Within r2SCAN, CdTe (F-43m) at a substitutional P doping level of 9.0×10²⁰ cm⁻³ (Te-site dopant fraction x = 6.25%) (neutral dopant repeated periodically, cell clamped at the dopant-free r2SCAN+rVV10 lattice, SO coupling ignored) (remark: not checked against measurements) is found to have a change in VBM energy due to doping, with the host atom cores as reference of 0.078 eV, a retained spectral weight at the valence band maximum (VBM) of 96 %, a percentage contribution of phosphorus to the valence band maximum (VBM) of 6.5 %, a CBM shift upon doping, with host-core alignment of 0.029 eV, a retained spectral weight at the conduction band minimum (CBM) of 99 % and a P contribution to the conduction band minimum of 3.3 %.
Within rev-vdW-DF2, F adsorbed on free-standing single-layer 2H-MoS2 with 2% biaxial compressive strain (remark: such values missed their lab check) is found to have a donor level (+/0) above Ev of 0.35 eV, a donor ionization energy (+/0) of 1.46 eV, an ε(+1/0) vs. vacuum of -5.72 eV, an acceptor ionization energy (0/−) of 0.91 eV, an acceptor level (0/−) below Ec of 0.90 eV and an ε(0/-1) vs. vacuum of -5.16 eV.
A complex of an indium substitutional on hafnium and a lutetium substitutional on hafnium in baddeleyite-type hafnium dioxide (net spin moment: 0 μB for charge 0, 1 μB for charge -1) was studied in DD-r²SCAN (remark: one charge is never the lowest (negative U); such values missed their lab check), where its E_rel (q = -1, from the q = 0 geometry) equals 4.39 eV.
Within HSE06, a complex of a carbon substitutional on oxygen and a hafnium substitutional on aluminum in α-aluminium oxide (charge 0, spin 1/2, about C1 symmetry, nucleus: Al with 5 O at 1.83 to 2.09 Å and 1 C at 1.94 Å, 1.94 Å from the atom with the most spin) is found to have an e²qQ/h of ²⁷Al of -12.3 MHz, a nuclear quadrupole coupling asymmetry η of 0.38, a net spin within the atom's Voronoi cell of 0.010 electrons, an atomic s spin population ρs (PAW sphere) of -0.003 electrons and a d-orbital spin population in the atom's PAW sphere of 0.004 electrons.